r2SCAN+rVV10 on rev-vdW-DF2 geometries run on bare Al(111) substrate, ordered monolayer of the amine C18H39N (R-NH2 → RNH2*, R = octadecyl), grafting density 4.84 molecules/nm², 1 per simulation cell (remark: not checked against measurements; a thicker slab binds a little more weakly) finished: reaction energy per molecule relative to the uncoated surface and gas-phase molecules (negative = favorable) = -2.03 eV
optB88-vdW on rev-vdW-DF2 geometries run on Si(111), with one OH on each top Si atom, ordered monolayer of the silanetriol C4H12O3Si (O-H* + R-Si(OH)3 → O-Si(OH)2R* + H2O, R = butyl), grafting density 3.13 molecules/nm², 2 per simulation cell (remark: not checked against measurements; the silanes aren't cross-linked) finished: reaction energy per molecule relative to the uncoated surface and gas-phase molecules (negative = favorable) = -1.40 eV